GGA-PBE run on Al2 As3 Ga1, (010)-cut slab, slab thickness ca. 12 Å, Miller indices {110} referred to the underlying cubic lattice finished: unit cell dimension a = 4.060 Å, cell length b = 5.734 Å, average nearest-neighbor distance ⟨dNN⟩ = 2.468 Å, distance between the outermost atomic planes = 10.65 Å